DFT results

## monoclinic Cd2Cl12Co2KRb (C2)
PET-OMat-S (machine-learned potential) results
remark: without LO-TO splitting
ω_max(Γ): 324 cm^-1

## tetragonal V8Ni intermetallic (I4/mmm)
MEAM (force field) results
remark: without LO-TO splitting
ω_max(Γ): 285 cm^-1

## Ba2NiO4 (Fd-3m)
SevenNet-l3i5 (machine-learned potential) results
remark: without LO-TO splitting
ω_max(Γ): 572 cm^-1

## monoclinic AlPSe (P2_1/m)
MACE-MPA-0+D3(BJ) (machine-learned potential) results
remark: without LO-TO splitting
ω_max(Γ): 405 cm^-1